- surface reaction CH3CH2OH(ads) + F(ads) → CH3CH2O(ads) + HF(ads) on Ru(0001): harmonic transition-state theory on rev-vdW-DF2 (remark: this method missed its lab check on barriers; a lower minimum lies just before the saddle) log10 of the forward rate constant in s⁻¹ (200 °C, per site at unit coverages) 11.8, log10 of the forward rate constant in s⁻¹ (300 °C, per site at unit coverages) 12.0, log10 of the forward rate constant in s⁻¹ (400 °C, per site at unit coverages) 12.2
- the reaction MoO2I* → MoOI* + O* on Mo(110) precovered with 6.2 O per nm², 1.12 nm² cell: harmonic transition-state theory on optB88-vdW//rev-vdW-DF2 (remark: the same calculation in rev-vdW-DF2 missed its lab check on clean surfaces' barriers; the layer rearranges into a higher form than its reference, and a lower one may exist) log10 of the forward rate constant in s⁻¹ (200 °C) 9.1, log10 of the forward rate constant in s⁻¹ (300 °C) 9.7, log10 of the forward rate constant in s⁻¹ (400 °C) 10.1, log10 of the backward rate constant in s⁻¹ (300 °C, per site at unit coverages) 4.4
- transfer of an hfac ligand from adsorbed AlH2(hfac) to the Rh(111) surface to leave adsorbed AlH2, hfac: hexafluoroacetylacetonate: harmonic transition-state theory on optB88-vdW//rev-vdW-DF2 (remark: the same calculation in rev-vdW-DF2 missed its lab check on barriers; only an estimate, as no saddle converged) log10 of the forward rate constant in s⁻¹ (200 °C) 2.1, log10 of the forward rate constant in s⁻¹ (300 °C) 4.0, log10 of the forward rate constant in s⁻¹ (400 °C) 5.3, log10 of the reaction probability per collision from the gas (300 °C) 0.0
- the reaction Ir(MeCp)(chd)* → Ir(cyclo[C(CH2)CHCHCHCH])(chd)* + H* on Ir(111), chd: 1,3-cyclohexadiene: harmonic transition-state theory on r2SCAN+rVV10//rev-vdW-DF2 (remark: the same calculation in rev-vdW-DF2 missed its lab check on barriers) log10 of the forward rate constant in s⁻¹ (200 °C) 7.5, log10 of the forward rate constant in s⁻¹ (300 °C) 8.6, log10 of the forward rate constant in s⁻¹ (400 °C) 9.3, log10 of the backward rate constant in s⁻¹ (300 °C, per site at unit coverages) -18.0, log10 of the reaction probability per collision from the gas (300 °C) 0.0